Calculated properties

[r2SCAN+rVV10] amorphous SiO2 structure of typical density obtained via bond-switching moves, one N2 molecule, at one cell's bottleneck, in a ring of 10 Si and 10 O atoms, centred 2.62 Å from the nearest atom of the undisturbed glass, closest contact N to O 2.61 Å, at the transition state (remark: the glass is a bond-switching model): harmonic wavenumber of the guest with the glass held still (highest mode) = 2490 cm-1, harmonic wavenumber of the guest with the glass held still (2nd highest mode) = 260 cm-1, harmonic wavenumber of the guest with the glass held still (3rd highest mode) = 230 cm-1, harmonic wavenumber of the guest with the glass held still (4th highest mode) = 160 cm-1, harmonic wavenumber of the guest with the glass held still (5th highest mode) = 90 cm-1
[r2SCAN+rVV10] non-crystalline SiBCN with 8 atom % H (represented by Si28B24N54C8H10), one CH4 molecule, at one cell's lowest site, centred 2.42 Å from the nearest atom of the undisturbed glass, closest contact H to H 2.20 Å, at rest (remark: the glass is a bond-switching model; for the intact gas, which may also react with the glass): harmonic wavenumber of the guest with the glass held still (13th highest mode) = 130 cm-1, harmonic wavenumber of the guest with the glass held still (14th highest mode) = 130 cm-1, harmonic wavenumber of the guest with the glass held still (15th highest mode) = 110 cm-1
[r2SCAN+rVV10] non-crystalline Si4O5N2, one triplet O2 molecule, at one cell's lowest site, centred 2.97 Å from the nearest atom of the undisturbed glass, closest contact O to O 2.94 Å, at rest (remark: a learned potential made the glass; the search can miss sites where the gas takes an electron or reacts): harmonic wavenumber of the guest with the glass held still (highest mode) = 1630 cm-1, harmonic wavenumber of the guest with the glass held still (2nd highest mode) = 130 cm-1, harmonic wavenumber of the guest with the glass held still (3rd highest mode) = 90 cm-1, harmonic wavenumber of the guest with the glass held still (4th highest mode) = 70 cm-1, harmonic wavenumber of the guest with the glass held still (5th highest mode) = 50 cm-1
[r2SCAN+rVV10] carbon-doped oxide (SiCOH) with two CH3 for every three Si (amorphous Si27C18O45H54 model), one He atom, at one cell's lowest site, centred 2.83 Å from the nearest atom of the undisturbed glass, closest contact He to H 2.83 Å, at rest (remark: the glass is a bond-switching model): harmonic wavenumber of the guest with the glass held still (highest mode) = 70 cm-1
[r2SCAN+rVV10] hydrogen-containing amorphous carbon (36 at.% H, cell formula C96H54), one HCl molecule, at one cell's lowest site, centred 2.36 Å from the nearest atom of the undisturbed glass, closest contact H to H 2.07 Å, at rest (remark: the glass is a bond-switching model; for the intact gas, which may also react with the glass): harmonic wavenumber of the guest with the glass held still (highest mode) = 2650 cm-1, harmonic wavenumber of the guest with the glass held still (2nd highest mode) = 490 cm-1, harmonic wavenumber of the guest with the glass held still (3rd highest mode) = 350 cm-1, harmonic wavenumber of the guest with the glass held still (4th highest mode) = 210 cm-1, harmonic wavenumber of the guest with the glass held still (5th highest mode) = 140 cm-1, harmonic wavenumber of the guest with the glass held still (6th highest mode) = 90 cm-1
[r2SCAN+rVV10] non-crystalline AlN, one He atom, at one cell's bottleneck, in a ring of 4 Al and 4 N atoms, centred 1.69 Å from the nearest atom of the undisturbed glass, closest contact He to Al 1.82 Å, at the transition state (remark: a learned potential made the glass): harmonic wavenumber of the guest with the glass held still (highest mode) = 910 cm-1, harmonic wavenumber of the guest with the glass held still (2nd highest mode) = 590 cm-1
[r2SCAN+rVV10] amorphous SiO2 (OH/Si = 1/6, modeled as Si36O75H6), one H2O molecule, at one cell's bottleneck, in a ring of 7 Si and 7 O atoms, centred 1.8 Å from the nearest atom of the undisturbed glass, closest contact H to O 1.76 Å, at the transition state (remark: the glass is a bond-switching model; a lower path may be missing): harmonic wavenumber of the guest with the glass held still (7th highest mode) = 490 cm-1, harmonic wavenumber of the guest with the glass held still (8th highest mode) = 400 cm-1
[r2SCAN+rVV10] amorphous SiCN:H dielectric whose H atomic fraction is 39% (represented by Si36N22C28H54), one HF molecule, at one cell's lowest site, centred 1.89 Å from the nearest atom of the undisturbed glass, closest contact H to N 1.34 Å, at rest (remark: the glass is a bond-switching model; for the intact gas, which may also react with the glass): harmonic wavenumber of the guest with the glass held still (highest mode) = 1300 cm-1, harmonic wavenumber of the guest with the glass held still (2nd highest mode) = 1290 cm-1, harmonic wavenumber of the guest with the glass held still (3rd highest mode) = 1250 cm-1, harmonic wavenumber of the guest with the glass held still (4th highest mode) = 360 cm-1, harmonic wavenumber of the guest with the glass held still (5th highest mode) = 180 cm-1, harmonic wavenumber of the guest with the glass held still (6th highest mode) = 110 cm-1